r²SCAN gives the (11$\bar{2}$0) face of InZn$_{2}$Sr (space group R3m) (t$_{film}$ = 4.4 Å) a calculated band gap of 0.00 eV.
HSE predicts that Al$_{4}$PtGdGe$_{2}$ (space group C2/m) has a calculated band gap of 0.00 eV.
HSE predicts that SnCSi6 (space group I212121) has a calculated band gap of 0.45 eV.
HISS predicts that a (311) surface slab of Sn$_{2}$Ir (t ≈ 8 Å, outermost Sn atoms replaced with Ga) has a calculated band gap of 0.00 eV.
GGA-PBEsol gives SnHgTl$_{2}$Te$_{4}$ (space group I$\bar{4}$2m) a calculated band gap of 0.00 eV.
r²SCAN+SOC predicts that In$_{2}$PdSr$_{2}$ (space group C2/m) has a calculated band gap of 0.00 eV.
r²SCAN+rVV10 predicts that the (100) surface of PbBrI (space group Pnma) (8.7 Å film) has a calculated band gap of 3.02 eV.
HSE gives the (001) face of thenardite-type cadmium orthosilicate (t$_{film}$ = 8.9 Å) a calculated band gap of 2.82 eV.